Crystal & Space group & System & Method & Remark & Result \\
\hline
gaseous IrCl(NH2)⁺ & - & triplet, cation of: amidochloroiridium & ωB97X-D3(BJ) & - & Hirshfeld charge on Ir 0.63 e; Hirshfeld charge on Cl 0.11 e; Hirshfeld partial charge on the amido ligand 0.27 e; Hirshfeld atomic spin population of iridium 1.52; Hirshfeld atomic spin population of chlorine 0.28; Hirshfeld spin population of the amido group 0.20 \\
clean Rh(111) & - & C atom (in C2H6Si; bonded to 3 H and Si; one of 2 alike) of reacted SiMe3Cl (split into C2H6Si (on Rh), CH3 (on Rh) and Cl (on Rh)), coverage 1.01 per nm² & r2SCAN+rVV10 & other products may be lower & length of the C–H bond 1.09 Å; length of the C–Si bond 1.88 Å; vertical position with respect to the top non-H surface atom prior to adsorption 3.2 Å \\
parallel InSe bilayer along the AbbA BccB → AbbA CaaC sliding path & - & at +2% biaxial strain, sites lettered from the bottom, anions in capitals & r2SCAN+rVV10 & not checked against measurements & lattice constant set equal to that of the correspondingly strained monolayer 4.085 Å; change in the electrostatic potential step (top vacuum minus bottom vacuum) -19.8 mV; switchable out-of-plane polarization P_2D (half the absolute change in dipole per area) 0.087 pC/m; interlayer binding energy 14.75 meV/Å^2; sliding energy barrier 21.90 meV per unit cell; sliding energy barrier per unit area 1.515 meV/Å^2 \\
cubic hafnium nitride HfN & Fm-3m & Na impurity, rich limits set by the pure elements or spontaneous vacancies, ignoring other compounds & PBEsol on r2SCAN geometries & not checked against measurements & equilibrium interstitial diffusion activation energy Q in the Hf-rich limit, measured from its lowest-energy site 9.70 eV; equilibrium interstitial diffusion activation energy Q in the N-rich limit, measured from its lowest-energy site 11.60 eV \\